DFT results

We ran RPBE at r2SCAN's lattice on B on Mg's site next to F on O's site in MgO (Fm-3m) (charge 0, Cs symmetry) and found that its mean distance from B to 2 O neighbours (for the defect's B) is 1.479 Å and its bond length F-Mg (the shortest at the defect) is 1.862 Å.